Computed values

DFT-r2SCAN gives CaLaPdGa (F-43m) a colour CIELAB (L*) of 76, a colour CIELAB (a*) of -9, a colour CIELAB (b*) of -1 and a colour CIELAB (C*) of 9. DFT-r2SCAN gives SrLaCuSi3 (Fmmm) a colour CIELAB (L*) of 72, a colour CIELAB (a*) of 0.00, a colour CIELAB (b*) of 2 and a colour CIELAB (C*) of 2. DFT-r2SCAN predicts that RhPt4 (I4/m) has a colour CIELAB (L*) of 90, a colour CIELAB (a*) of 0.00, a colour CIELAB (b*) of 2 and a colour CIELAB (C*) of 2. DFT-r2SCAN predicts that Hf2As2TeS (Imm2) has a colour CIELAB (L*) of 70, a colour CIELAB (a*) of 1, a colour CIELAB (b*) of 1 and a colour CIELAB (C*) of 1. DFT-r2SCAN gives Zr10Ga3Sb3 (P-62m) a colour CIELAB (L*) of 78, a colour CIELAB (a*) of -3, a colour CIELAB (b*) of 5 and a colour CIELAB (C*) of 6. r2SCAN+rVV10 gives La8As4PS3 (R-3m) a colour CIELAB (L*) of 60, a colour CIELAB (a*) of -3, a colour CIELAB (b*) of -1 and a colour CIELAB (C*) of 3. DFT-r2SCAN predicts that Pd3Au2Sn (Cmmm) has a colour CIELAB (L*) of 80, a colour CIELAB (a*) of 2, a colour CIELAB (b*) of 7 and a colour CIELAB (C*) of 7. DFT-r2SCAN predicts that Y2Rh4Sn3 (Cmce) has a colour CIELAB (L*) of 78, a colour CIELAB (a*) of -2, a colour CIELAB (b*) of 5 and a colour CIELAB (C*) of 5. DFT-r2SCAN predicts that YMg4Ag2 (P42/mnm) has a colour CIELAB (L*) of 88, a colour CIELAB (a*) of 0.00, a colour CIELAB (b*) of 6 and a colour CIELAB (C*) of 6. DFT-r2SCAN predicts that ruthenium (P63/mmc) has a colour CIELAB (L*) of 89, a colour CIELAB (a*) of 0.00, a colour CIELAB (b*) of -1 and a colour CIELAB (C*) of 1. DFT-r2SCAN predicts that ordered Ga0.1875Al0.8125 (Amm2) has a colour CIELAB (L*) of 96, a colour CIELAB (a*) of 0.00, a colour CIELAB (b*) of -1 and a colour CIELAB (C*) of 1. r2SCAN+rVV10 gives PdSbSe3 (P21/m) a colour CIELAB (L*) of 78, a colour CIELAB (a*) of -2, a colour CIELAB (b*) of 3 and a colour CIELAB (C*) of 4. DFT-r2SCAN predicts that Ni2BiTe (P-6m2) has a colour CIELAB (L*) of 79, a colour CIELAB (a*) of 6, a colour CIELAB (b*) of 8 and a colour CIELAB (C*) of 10. r2SCAN+rVV10 predicts that GeNbS3 (Pnma) has a colour CIELAB (L*) of 61, a colour CIELAB (a*) of 0.00, a colour CIELAB (b*) of 13 and a colour CIELAB (C*) of 13. r2SCAN+rVV10 predicts that AuRhTe4 (P2/m) has a colour CIELAB (L*) of 80, a colour CIELAB (a*) of -2, a colour CIELAB (b*) of 3 and a colour CIELAB (C*) of 4. DFT-r2SCAN predicts that Ta5Nb2Pt (C2/m) has a colour CIELAB (L*) of 82, a colour CIELAB (a*) of 1, a colour CIELAB (b*) of 7 and a colour CIELAB (C*) of 7. DFT-r2SCAN gives LaCu2Al (P63/mmc) a colour CIELAB (L*) of 81, a colour CIELAB (a*) of -1, a colour CIELAB (b*) of 9 and a colour CIELAB (C*) of 10. DFT-r2SCAN predicts that HfRuSi2 (Immm) has a colour CIELAB (L*) of 72, a colour CIELAB (a*) of 1, a colour CIELAB (b*) of 3 and a colour CIELAB (C*) of 4. DFT-r2SCAN gives MoBe12 (I4/mmm) a colour CIELAB (L*) of 71, a colour CIELAB (a*) of 12, a colour CIELAB (b*) of 0.00 and a colour CIELAB (C*) of 12. DFT-r2SCAN gives ZrIrPdGa (F-43m) a colour CIELAB (L*) of 70, a colour CIELAB (a*) of 4, a colour CIELAB (b*) of 1 and a colour CIELAB (C*) of 4. DFT-r2SCAN predicts that AgMnOTe (P4/nmm) has a colour CIELAB (L*) of 51, a colour CIELAB (a*) of -1, a colour CIELAB (b*) of -16 and a colour CIELAB (C*) of 16. DFT-r2SCAN gives SrAu2Al2 (I4/mmm) a colour CIELAB (L*) of 84, a colour CIELAB (a*) of -3, a colour CIELAB (b*) of 0.00 and a colour CIELAB (C*) of 3. DFT-r2SCAN gives Nb2WRh (P4/mmm) a colour CIELAB (L*) of 85, a colour CIELAB (a*) of 1, a colour CIELAB (b*) of 4 and a colour CIELAB (C*) of 4. DFT-r2SCAN predicts that Sc3TiRh4 (P4/mmm) has a colour CIELAB (L*) of 71, a colour CIELAB (a*) of 7, a colour CIELAB (b*) of 6 and a colour CIELAB (C*) of 9. DFT-r2SCAN gives Sc5GeSe5 (C2/m) a colour CIELAB (L*) of 63, a colour CIELAB (a*) of 0.00, a colour CIELAB (b*) of -2 and a colour CIELAB (C*) of 2. DFT-r2SCAN predicts that Ba3Au4In4 (Immm) has a colour CIELAB (L*) of 81, a colour CIELAB (a*) of -1, a colour CIELAB (b*) of 13 and a colour CIELAB (C*) of 13. DFT-r2SCAN gives LuPd5As (P4/mmm) a colour CIELAB (L*) of 83, a colour CIELAB (a*) of -4, a colour CIELAB (b*) of 10 and a colour CIELAB (C*) of 11. DFT-r2SCAN gives La2NiGe2 (C2/m) a colour CIELAB (L*) of 72, a colour CIELAB (a*) of 0.00, a colour CIELAB (b*) of 2 and a colour CIELAB (C*) of 2. DFT-r2SCAN predicts that Pd6Te (R-3m) has a colour CIELAB (L*) of 81, a colour CIELAB (a*) of 2, a colour CIELAB (b*) of 4 and a colour CIELAB (C*) of 4. DFT-r2SCAN gives Zr8C3N2 (C2/m) a colour CIELAB (L*) of 75, a colour CIELAB (a*) of 1, a colour CIELAB (b*) of 9 and a colour CIELAB (C*) of 9. DFT-r2SCAN gives Tb2CuGe6 (Amm2) a colour CIELAB (L*) of 83, a colour CIELAB (a*) of 0.00, a colour CIELAB (b*) of 2 and a colour CIELAB (C*) of 2. DFT-r2SCAN predicts that NpCr2Si2C (P4/mmm) has a colour CIELAB (L*) of 75, a colour CIELAB (a*) of -2, a colour CIELAB (b*) of 2 and a colour CIELAB (C*) of 2.